Simulation summary

With RPBE, we obtain for P at the Σ9 (221)[1-10] symmetric tilt grain boundary in fcc Cu (one solute atom per 0.77 nm²) (remark: the same calculation in r2SCAN missed its lab check) a ΔE_seg for the most stable segregation site, bulk Cu substitutional reference (negative = attractive) of -0.51 eV.